Compound & Symmetry & System & Functional & Remark & Result \\
\hline
stannite Cu2CdSiTe4 & I-42m & +1.6% uniaxial strain along [110] & PBEsol & doubtful & uniaxial tensile stress (negative in compression) 1.044 GPa \\
InGa2As3 & P3m1 & - & PBEsol & - & average volume per atom 24.5 Å^3/atom \\